Formula	System	Theory	Remark	Harmonic vibrational wavenumber ν̃ [cm^-1]
α-cristobalite SiO2(101) with 4.9 single silanols per nm²	band of the Mo-O stretch of O bonded to Mo (one mode per cell) at the reacting site before the step O-MoOCl3* + H2O → O-MoOCl2(OH)* + HCl (earlier: MoOCl4 binds at O-H and loses Cl as HCl), 1.6 nm² cell	PBEsol	such values missed their lab check in r2SCAN+rVV10	1038